Simulation summary

| crystal | symmetry | method | theoretical bandgap energy [eV] |
|---|---|---|---|
| KBa8Cu8P8 | P-3m1, trigonal | r2SCAN+rVV10 | 0.00 |
| Th2CN | R-3m, rhombohedral | HSE06 | 0.00 |